{"compound": "AlIn7P4As4", "space_group": "Pm, #6", "method": "PET-MAD-S 1.6 (machine-learned potential)", "shear modulus (Hill average) [GPa]": 28.61, "Young's modulus (Hill average) [GPa]": 74.33, "Poisson's ratio (Hill average)": 0.299, "Vickers hardness (empirical estimate) [GPa]": 4.319}
{"compound": "MnMoNbTa", "space_group": "P4mm, #99", "method": "PET-OMat-S (machine-learned potential)", "shear modulus (Hill average) [GPa]": 73.05, "Young's modulus (Hill average) [GPa]": 197.1, "elastic constant C11 [GPa]": 366.4, "elastic constant C12 [GPa]": 141.3, "elastic constant C13 [GPa]": 143.7, "elastic constant C33 [GPa]": 364.9}
{"compound": "PbHg2Cu4GeS6Se2", "space_group": "Cm, #8", "method": "MACE-MPA-0 (machine-learned potential)", "shear modulus (Hill average) [GPa]": 16.70, "Young's modulus (Hill average) [GPa]": 45.52, "highest zone-centre vibration of the computed cell [cm⁻¹]": 291.2, "energy of mixing from Cu2HgPbS3Se and Cu2HgGeS3Se in the Cm structure [meV/atom]": 11.05, "Poisson's ratio (Hill average)": 0.363, "longitudinal speed of sound in a polycrystal [km/s]": 3.621}
{"compound": "Cd8S6TeSe", "space_group": "Pm", "method": "Stillinger-Weber (force field)", "shear modulus (Hill average) [GPa]": 35.94, "Young's modulus (Hill average) [GPa]": 89.31, "highest zone-centre vibration of the computed cell [cm⁻¹]": 371.6, "energy of mixing from Cd4S3Te and Cd4S3Se in the R3m structure [meV/atom]": 1.427, "Poisson's ratio (Hill average)": 0.242, "longitudinal speed of sound in a polycrystal [km/s]": 4.535}
{"compound": "Hg2Cd2MgS5", "space_group": "Imm2, #44", "method": "MACE-MPA-0 (machine-learned potential)", "shear modulus (Hill average) [GPa]": 15.33, "Young's modulus (Hill average) [GPa]": 41.72, "Poisson's ratio (Hill average)": 0.361, "longitudinal speed of sound in a polycrystal [km/s]": 3.691, "transverse speed of sound in a polycrystal [km/s]": 1.721, "elastic Debye temperature [K]": 194.7}
{"compound": "MoCr5ZrP4", "space_group": "Amm2, #38", "method": "SevenNet-l3i5 (machine-learned potential)", "shear modulus (Hill average) [GPa]": 59.77, "Young's modulus (Hill average) [GPa]": 161.1, "highest zone-centre vibration of the computed cell [cm⁻¹]": 414.0, "Poisson's ratio (Hill average)": 0.347, "longitudinal speed of sound in a polycrystal [km/s]": 6.220, "transverse speed of sound in a polycrystal [km/s]": 3.007}
{"compound": "Y2CaO4", "space_group": "Cmcm, #63", "method": "SevenNet-0 (machine-learned potential)", "shear modulus (Hill average) [GPa]": 38.02, "Young's modulus (Hill average) [GPa]": 102.2, "Poisson's ratio (Hill average)": 0.344, "longitudinal speed of sound in a polycrystal [km/s]": 5.898, "transverse speed of sound in a polycrystal [km/s]": 2.873, "elastic Debye temperature [K]": 393.9}
{"compound": "Tl2BaO2", "space_group": "R-3m, #166", "method": "rev-vdW-DF2", "remark": "doubtful: it relaxed to a cell whose proportions differ from the given one's by over 8%", "shear modulus (Hill average) [GPa]": 15.44, "Young's modulus (Hill average) [GPa]": 40.19, "Poisson's ratio (Hill average)": 0.302}
{"compound": "ZnCuPt2Sc4", "space_group": "R-3m, #166", "method": "MACE-MPA-0 (machine-learned potential)", "shear modulus (Hill average) [GPa]": 42.12, "Young's modulus (Hill average) [GPa]": 110.6, "elastic constant C11 [GPa]": 160.0, "elastic constant C12 [GPa]": 71.87, "elastic constant C13 [GPa]": 64.88, "elastic constant C33 [GPa]": 164.3}
{"compound": "K2PtSb2", "space_group": "Cmcm", "method": "PBEsol", "shear modulus (Hill average) [GPa]": 9.26, "Young's modulus (Hill average) [GPa]": 23.95, "Poisson's ratio (Hill average)": 0.294, "longitudinal speed of sound in a polycrystal [km/s]": 2.425, "transverse speed of sound in a polycrystal [km/s]": 1.311, "elastic Debye temperature [K]": 137.4}
{"compound": "Zr3Lu4O12", "space_group": "P1, #1", "method": "PBEsol", "shear modulus (Hill average) [GPa]": 78.84, "Young's modulus (Hill average) [GPa]": 206.9, "Poisson's ratio (Hill average)": 0.312}
{"compound": "Cd3MgSSe3", "space_group": "Pm, #6", "method": "PET-OMAD-S (machine-learned potential)", "shear modulus (Hill average) [GPa]": 13.99, "Young's modulus (Hill average) [GPa]": 38.45, "Poisson's ratio (Hill average)": 0.374}
{"compound": "CuBaAs", "space_group": "P-6m2, #187", "method": "PET-MAD-S 1.6 (machine-learned potential)", "shear modulus (Hill average) [GPa]": 34.07, "Young's modulus (Hill average) [GPa]": 84.54, "elastic constant C11 [GPa]": 108.1, "elastic constant C12 [GPa]": 29.97, "elastic constant C13 [GPa]": 28.78, "elastic constant C33 [GPa]": 98.40}
{"compound": "CsLiTeBr5Cl", "space_group": "P1", "method": "PBEsol", "shear modulus (Hill average) [GPa]": 4.47, "Young's modulus (Hill average) [GPa]": 11.88, "highest zone-centre vibration of the computed cell [cm⁻¹]": 280.6, "energy of mixing from CsLiTeCl6 and CsLiTeBr6 in the P312 structure [meV/atom]": -0.468, "Poisson's ratio (Hill average)": 0.328, "longitudinal speed of sound in a polycrystal [km/s]": 2.228}
{"compound": "Ga2In2SSe3", "space_group": "P3m1, #156", "method": "rVV10", "shear modulus (Hill average) [GPa]": 15.22, "Young's modulus (Hill average) [GPa]": 39.03, "elastic constant C11 [GPa]": 72.60, "elastic constant C12 [GPa]": 22.29, "elastic constant C13 [GPa]": 13.08}
{"compound": "VCs2OF5", "space_group": "I4mm, #107", "method": "PET-OMAD-S (machine-learned potential)", "shear modulus (Hill average) [GPa]": 6.16, "Young's modulus (Hill average) [GPa]": 16.43, "elastic constant C11 [GPa]": 25.52, "elastic constant C12 [GPa]": 12.24, "elastic constant C13 [GPa]": 12.24, "elastic constant C33 [GPa]": 23.91}